Computed values

Within HISS, a (110) film of Ag3CuAl2 (about 9 Å thick (on the ordered crystal's own axes)) is found to have a calculated band gap of 0.00 eV.

A slab cut parallel to the (110) plane of AgAuCaSr (t ≈ 8 Å, outermost Ag atoms replaced with Hg) was studied in HISS, where its calculated band gap equals 0.00 eV.

AgAu3Cu4Pt6 (No. 1) was studied in HSE06 hybrid DFT, where its calculated band gap equals 0.00 eV.

Within DFT-LDA, Ba4Cu3Zn (No. 25) is found to have a calculated band gap of 0.00 eV.